DFT results

WC predicts that YNi2Ga2C in P4/mmm has a calculated band gap of 0.00 eV.
HSE06+D3(BJ) predicts that Ti2Mo2S5Se3 in P3m1 (+3.38% shear strain between [11-20] and [1-100]) has a calculated band gap of 0.00 eV.
hybrid DFT (HSE06) gives CaWSe4 in I41/a a calculated band gap of 0.91 eV.
hybrid DFT (HSE06) predicts that BaSrAg2S2Se in Cm has a calculated band gap of 1.91 eV.